Formula  System  Theory  Remark  Result
gas-phase reaction Rh(CH2CHCHCH2)Cp → Rh(CH2CHCHCH)Cp + H  -  a collision-limit estimate on ωB97M-V//PBE0-D3(BJ) with Lindemann falloff  not checked against measurements  log10 of an upper bound on the rate constant in s⁻¹ (300 °C, in 100 Pa of N2) -18.8
H interstitial in amorphous In-Ga-Zn-O (In:Ga:Zn = 1:3:2)  sample #2 (168 atoms), Fermi level at the CBM, relative to ½H2  HSE06 (relaxed in HSE06)  a learned potential made the glass; the activation energy is too high, to judge by measurements  lowest formation energy plus long-range migration barrier (charge +1) 0.72 eV
the gas-phase reaction Hf(CF3)Cl3 → HfCl3 + CF3  -  ωB97M-V//PBE0-D3(BJ)  not checked against measurements  bond dissociation enthalpy at 298 K 303.2 kJ/mol; Gibbs energy of reaction at 298 K and 1 bar 252 kJ/mol; Gibbs energy of reaction at 500 K and 1 bar 216 kJ/mol; Gibbs energy of reaction at 700 K and 1 bar 180 kJ/mol
gas-phase dissociative ionization e⁻ + n-C4H10 → C2H5⁺ + C2H5 + 2 e⁻  parent molecule: butane  r2SCAN-D4//ωB97X-D3(BJ)  -  thermochemical threshold energy at 0 K 11.57 eV
neutral Pd atom interacting with a neutral Ta atom in vacuum  lowest-energy electronic solution found, vs. two non-interacting atoms  scalar-relativistic PBE0  not checked against measurements; lacks spin-orbit coupling, which matters here  interaction energy (1.1 Å apart) 140.3 eV; interaction energy (1.2 Å apart) 85.86 eV; interaction energy (1.3 Å apart) 51.92 eV; interaction energy (1.4 Å apart) 30.74 eV; interaction energy (1.5 Å apart) 17.54 eV; interaction energy (1.6 Å apart) 9.345 eV
neutral Si atom interacting with a neutral Zn atom in vacuum  lowest state identified, atoms colliding head-on, vs. initial relative kinetic energy  scalar-relativistic Hartree-Fock  not checked against measurements  distance of closest approach (at 1000 eV) 0.4668 Å; distance of closest approach (at 3000 eV) 0.3118 Å
N_O in amorphous Ga-Zn oxide (Ga:Zn = 2:1)  charge -1, as a nitride ion, with N bonded to Ga at 1.85 Å, Ga at 1.85 Å, Ga at 1.89 Å, Zn at 2.43 Å  r²SCAN  a learned potential made the glass  highest harmonic wavenumber of the defect's atoms, with the host held 788 cm-1; Bader charge of that N -1.64 e
a (110) superlattice of perovskite SrTiO3 and BaTiO3  1 and 3 cation planes in turn, stress-free, space group Pm, pseudocubic axes a ≤ b  GGA-PBEsol  the same calculation in PBEsol on the r2SCAN+rVV10 structure missed its lab check  optical permittivity along a 6.04; optical permittivity along b 6.04; optical permittivity along c 6.12